Calculated properties

## α-cristobalite SiO2(101) surface with a single-silanol density of 4.9 nm⁻², reaction O-Ga(NMe2)2* + H → O-Ga(NMe2)* + HNMe2 (ligand's removal by a hydrogen atom; following O-H* + Ga(NMe2)3 → O-Ga(NMe2)2* + HNMe2; the grafted Ga is bonded to one O and one OH of the surface), 1.63 nm² cell
ωB97M-V//r²SCAN+rVV10 with a CCSD(T) cluster correction results
remark: not checked against measurements; the saddle may be that of another motion
activation energy from the adsorbed state: 0.13 eV
saddle-point energy relative to the separated reactants: 0.13 eV
energy barrier of the reverse surface reaction, from adsorbed products: 1.73 eV
overall energy barrier including desorption (largest rise from any state to a later one): 0.99 eV